First-principles data

orthorhombic Au₂Cs₂HfSe₄ (space group C222), keeping the Cs₂Ag₂HfSe₄ lattice; HSE06; calculated energy gap: 1.80 eV
NiAg2Mn2O6 (space group R3); evGW@r²SCAN; calculated energy gap: 3.22 eV